- CsKMoBr6 (F-43m), in the CsKUBr6 lattice: LDA+U DOS near EF (about ±0.2 eV) 0.639 states/eV per atom, degree of spin polarisation around EF 100 %, maximum local spin moment 1.336 Bohr magnetons
- BaCu2Ga5 (Immm): r2SCAN DOS near EF (about ±0.2 eV) 0.315 states/eV per atom, isotropic shear modulus μ (Hill approximation) 39.71 GPa, aggregate Young's modulus Y (VRH) 99.36 GPa, ν (Hill average) 0.251, polycrystalline longitudinal sound velocity 4.192 km/s, polycrystalline shear wave velocity 2.417 km/s